At the PBEsol on HSE06 geometries level, the mean line of the regular Al atoms inside the amorphous Al2O3 in a stack of a-ZrO2 on a-Al2O3 (remark: one small model of the interface; the frozen core made Al's shifts 12% off in test molecules) shows a standard deviation over atoms of the initial-state Al 2p shift of 0.24 eV. According to PBEsol on HSE06 geometries, the mean line of the regular Al atoms inside the amorphous Al2O3 in a stack of a-Al2O3 on a-SiO2 (remark: one small model of the interface; the frozen core made Al's shifts 12% off in test molecules) has a standard deviation over atoms of the initial-state Al 2p shift of 0.43 eV. At the PBEsol on HSE06 geometries level, the mean line of the regular Al atoms inside the amorphous Al2O3 in a stack of Al2O3/In0.5Ga0.5As(001) stack (cation-terminated substrate) (remark: one small model of the interface; the alloy is an ordered stand-in; the frozen core made Al's shifts 12% off in test molecules) shows a standard deviation over atoms of the initial-state Al 2p shift of 0.31 eV.